{"compound": "beta-gallium oxide", "system": "chromium-on-gallium substitution (Cr(Ga)), charge +2, spin 1/2, on the Ga site with 4 O at a mean 1.84 Å, about Cs symmetry, nucleus: Cr with 4 O at 1.67 to 1.71 Å, part of the defect and with the most spin", "method": "HSE06", "remark": "transition-metal guests' couplings missed their lab check; the orbital term is left out, and may be large", "isotropic ⁵³Cr hyperfine coupling a [MHz]": 16.0, "axial ⁵³Cr hyperfine coupling b (A∥ = a + 2b) [MHz]": -23.1}
{"compound": "zb-AlN:In with In on 33.3% of cation sites", "system": "fully relaxed Al₃₂In₁₆N₄₈ supercell, one special quasi-random structure", "method": "LDA", "remark": "not checked against measurements", "lattice constant a [Å]": 4.534}
{"compound": "an O vacancy holding one H in amorphous In-Ga-Sn-Zn oxide (In:Ga:Sn:Zn = 2:1:1:2)", "system": "charge -1, with H bonded to Ga at 1.60 Å, and 2.57 Å from the nearest O", "method": "r2SCAN", "remark": "a learned potential made the glass; this method's wavenumbers just missed their lab check", "highest harmonic wavenumber of H [cm-1]": 1769, "Bader charge of H [e]": -0.46}
{"compound": "clean Ru(0001) surface", "system": "reaction Ru(dmbd)(CO)3 → Ru(dmbd)(CO)3* (between the inhibitors; Ru(dmbd)(CO)3 = tricarbonyl(2,3-dimethylbutadiene)ruthenium) at a full inhibitor layer of pyridine (bound by pyridine → pyridine*; 2.5 per nm²), in-plane cell area 1.57 nm², pressure of the gas 10 Pa", "method": "transition-state theory on rev-vdW-DF2//r²SCAN+rVV10", "remark": "not checked against measurements; from a constrained structure, not a true saddle; other bonds change too; the inhibitors move aside, over an unknown barrier; the top may be a constrained point on the way into the layer; with estimated vibrations", "log10 of the net rate per site in s⁻¹, ignoring competing reactions (150 °C)": -18.2, "log10 of the net rate per site in s⁻¹, ignoring competing reactions (250 °C)": -15.2, "log10 of the net rate per site in s⁻¹, ignoring competing reactions (350 °C)": -13.1}
{"compound": "amorphous InGaZnO₄ generated with a cooling rate of 270 K/ps", "system": "O atom (bonded to 1 In, 1 Ga and 2 Zn; 3.61 Å from the defect) at interstitial H (charge +1; as a hydroxyl; nearest metals Ga at 2.5 Å, Ga at 2.6 Å, Ga at 2.7 Å, In at 2.8 Å and Zn at 2.8 Å)", "method": "r2SCAN", "remark": "not checked against measurements; a learned potential made the glass; without the cell's charged background, about 0.2 eV higher per unit of positive charge; with the core hole its sign may differ", "initial-state O 1s binding-energy shift (relative to its element's mean in the defect-free film) [eV]": 0.34, "initial-state O 1s binding-energy shift (relative to the same atom without the defect) [eV]": 0.25}
{"compound": "5-atom Co nucleus on low-cristobalite SiO₂(101) covered with 4.9 Si-CH₃ moieties per nm²", "system": "minimum-energy configuration found, non-reacted with the surface", "method": "r²SCAN+rVV10", "remark": "this method missed its lab check; rests on an intact structure that is metastable against reacting with the surface", "binding energy per atom against isolated adatoms (positive if bound) [eV]": 1.77, "energy to detach one atom as an isolated adatom [eV]": 2.69, "binding energy per atom against free atoms (positive if bound) [eV]": 2.31, "energy to split into adsorbed clusters of 3 and 2 atoms [eV]": 3.22}
{"compound": "amorphous Si₃N₄ with NH₂ and NH surface densities of 4.3 and 4.3 nm⁻²", "system": "etch step (*N)2(*NH)Si(NH2) + HF(g) → (*N)2(*NH)SiF + NH3(g) (HF replacing NH2), scission of the 1.71 Å bond at the Si with starting Si-N bonds of 1.71, 1.71, 1.81 and 1.85 Å, in-plane cell area 1.16 nm²", "method": "rev-vdW-DF2//r²SCAN+rVV10", "remark": "not checked against measurements; its edge-sharing tetrahedra may be unusually reactive; one patch of a glass that a learned potential made; one site of one small amorphous model; other bonds change too; the surface is metastable, as it has a lower form", "reaction energy (from the separated reactants to the separated products) [eV]": -0.88, "reaction energy (from the separated reactants to the adsorbed products, before desorption) [eV]": -1.46, "desorption energy of the gaseous product [eV]": 0.58}
{"compound": "second transition state in the aqueous cleavage of the Si-Si bond of SiH2(OH)-SiH2CH3 (a cluster model of carbon-doped silicon) by OH⁻", "system": "3 further explicit waters, etchant at 1 mol/L, associative path; at this point: Si-Si breaks and H transfer", "method": "ωB97M-V/SMD//B3LYP-D4", "Si-Si Wiberg bond order (bond to the leaving group)": 0.32, "intrinsic atomic orbital charge on the central Si [e]": 1.25, "intrinsic atomic orbital charge on the leaving Si [e]": 0.04}
{"compound": "F interstitial in amorphous In-Ga-O (In:Ga = 1:2)", "system": "fluoride site at q = -1, bond lengths F–Ga 1.95 Å and F–In 2.13 Å, EF at the CBM, referenced to ½F₂", "method": "HSE06 (relaxed in HSE06)", "remark": "a learned potential made the glass; not checked against measurements; one site in one model", "formation energy (charge -1) [eV]": -2.93}
{"compound": "gaseous SbH2Me", "system": "name: dihydrido(methyl)antimony", "method": "CCSD(T)//ωB97X-D3(BJ)", "remark": "not checked against measurements", "vertical ionization energy [eV]": 9.19, "adiabatic ionization energy [eV]": 8.67}
{"compound": "the gas-phase dissociative ionization e⁻ + CH3CHF2 → CH3CHF + F⁺ + 2 e⁻", "system": "parent molecule: 1,1-difluoroethane", "method": "r²SCAN-D4//ωB97X-D3(BJ)", "thermochemical threshold energy at 0 K [eV]": 22.53}
{"compound": "T-phase (P42/nmc) HfO₂ (110) film with 6 layers of metal ions and vacuum on both sides", "system": "indexing cell 3.6 Å × 3.6 Å × 5.2 Å, O-to-NH substitution density of 2 per 26 Å² per side", "method": "r²SCAN+rVV10", "remark": "not checked against measurements; it may have no barrier to the lower form; only metastable", "change from the bulk in the spacing between cation layers 1 and 2 (counted from the surface, mean of both faces) [%]": -0.4, "change from the bulk in the spacing between cation layers 2 and 3 (counted from the surface, mean of both faces) [%]": 1.0, "change from the bulk in the spacing between cation layers 3 and 4 (counted from the surface, mean of both faces) [%]": 0.5}